Computed values

PBE0@PBE predicts that the (001) surface of tetragonal PWO (14.9 Å film) has an electron affinity χ of 3.2 eV.
HSE06 gives the (112̄0) surface of hexagonal indium nitride (10.6 Å film) a calculated energy band gap of 1.1 eV. Experiment gives bulk InN (P63mc) a band gap of 0.68 eV (300 K, direct).
LDA predicts that a neutral Zn-on-Ga antisite in CdZnGa4O8 (space group F-43m) (28-atom cell, from the pure elements) (remark: doubtful: it includes the strain energy of another functional's geometry) has an E_form of 2.9 eV.
PET-OMat-S (machine-learned potential) gives the (111) surface of CaF2-type nickel disilicide (12.6 Å film) a surface formation energy of 1.1 J/m².
r²SCAN+rVV10 predicts that the (100) surface of zirconium titanate (space group Pmma) (7.8 Å film) has an E_vac − E_VBM of 6.9 eV.
PBE+U predicts that MgFeF4 (space group Cmmm) has a net spin moment of 0.7 μB/atom.
PBEsol gives the (001) surface of CoNi₂Si₆ (space group Immm) (5.7 Å film) an E_vac − E_F of 5.1 eV.
LDA predicts that NbWMo₂S₈ (space group Pmm2) (remark: doubtful: it includes the strain energy of another functional's geometry) has a formation enthalpy of -1.1 eV/atom.
r2SCAN gives the neutral Ti vacancy in HfZr₂Ti₂N₅ (space group C2/m) (30-atom cell) a mean density of states in a window of roughly ±0.4 eV centred on E_F of 0.253 states/eV per atom.
r2SCAN gives the (112̄0) surface of SnCdSeTe (space group R3m) (4.3 Å film) an electron affinity χ of 3.5 eV.
PBEsol gives Ta₂VC₃ (space group Immm) a formation enthalpy of -0.6 eV/atom.
revPBE gives the (001) surface of Sc₂TaNbO₈ (space group Immm) (6.8 Å film) an electron affinity χ of 3.7 eV.
PBE predicts that SnSiC2 (space group P3m1) has a m_e* of 0.34 mₑ.
PBEsol gives Ag2Cu2ZnCd (space group Imm2) a V/N of 16 Å³/atom.
PBE gives Si substituting for Hf (site 2 of 2) in Hf3ZrO8 (space group Pmm2) (1 in 6) a lattice parameter a of 3.518 Å, a cell parameter along the b axis of 7.224 Å, a c-axis lattice parameter of 5.260 Å, a mean dopant-site bond length (CN = 4) of 1.693 Å and a volumetric strain based on volume per atom of -1.462 %.
PBE predicts that TaW₂Mo₂N₅ (space group P6̄m2) has a formation enthalpy of -0.4 eV/atom.
PBEsol gives Zn at the Cu position in wurtzite copper iodide (space group P6₃mc) (1 in 18) an energy of substitution of 1.0 eV.
EAM (force field) predicts that AgCu₂Al₃ (space group C2) has a G_H of 36.96 GPa, a Young's modulus (Voigt–Reuss–Hill average) of 100.4 GPa, a Hill-averaged Poisson ratio of 0.358, a longitudinal wave speed c_L in a polycrystal of 5.414 km s⁻¹, an isotropic aggregate V_S of 2.547 km s⁻¹ and a Debye temperature derived from elastic moduli of 343.5 K.
PET-OMat-S (machine-learned potential) predicts that CoCu4 (space group C2/m) has a V/N of 12 Å³/atom.
r²SCAN+rVV10 predicts that Re substituting for W in CoWP (space group Pnma) (1 in 8) has a mean density of states in a window of roughly ±0.4 eV centred on E_F of 0.566 states/eV per atom.
PBEsol predicts that Ag₂As₂S₃TeSe₂ (space group Cm) (remark: doubtful: the cell and its end members may not have kept one structure) has a ΔH_mix relative to Ag₂As₂S₃Te₃ (Cm) and Ag₂As₂S₃Se₃ (Cm) of -3.374 meV per atom.
HSE06@PBE gives the (10-10) surface of Ge3Si (space group P63mc) (3.4 Å film, hydrogen-capped) an E_vac − E_VBM of 5.3 eV.
LDA predicts that the neutral Sb vacancy (next to 6 Te) in GeSb₂S₂Te₂ (space group R3m) (28-atom cell) (remark: doubtful) has a total magnetization of the cell of 0.001 μ_B and a maximum spin magnetic moment on a single atom of 0.000 μ_B.
PBE gives the (010) surface of Pb₅S₃Se₂ (space group Immm) (9.2 Å film) a surface formation energy of 0.2 J/m².
PBE+D3(BJ) predicts that As at the S position in In₂SeS (space group R3m) (1 in 7) has a lattice parameter a of 3.993 Å, a c-axis lattice parameter of 24.19 Å, a mean dopant-site bond length (CN = 3) of 2.624 Å and a volumetric strain based on volume per atom of 0.319 %.
r2SCAN predicts that the (112̄0) surface of titanium aluminide (space group P6̄m2) (4.3 Å film) has a mean density of states in a window of roughly ±0.2 eV centred on E_F of 1.042 states/eV per atom.
PBE predicts that the (100) surface of GaAl₄P₅ (space group Imm2) (3.9 Å film) has an electron affinity χ of 3.7 eV.
MACE-MPA-0 (machine-learned potential) predicts that the neutral Te vacancy (site 2 of 2) in SnGe₂SeTe₂ (space group Cm) (24-atom cell, from the pure elements) has an E_form of 1.7 eV.
rev-vdW-DF2 predicts that a 2D slab of GeBi₂Te₄ (space group R3̄m) (1 layer) has a mean nearest-neighbour distance of 3.039 Å, a vertical distance between the top and bottom atoms of 11.08 Å and a lattice parameter a of 4.336 Å.
HSE06@PBE gives a 2D slab of matlockite-type PbFBr (1 layer) an E_vac − E_VBM of 7.8 eV.
PBE gives Ti₂NbAl₅ (space group Pmm2) (under -3% of biaxial strain in the (100) plane ({100} on the underlying tetragonal axes)) a lattice parameter a of 3.918 Å, a cell parameter along the b axis of 4.011 Å and a c-axis lattice parameter of 7.942 Å.
PBEsol predicts that the (112̄0) surface of Sn₂GeSeTe₂ (space group P3m1) (4.3 Å film) has a calculated direct band gap of 0.848 eV.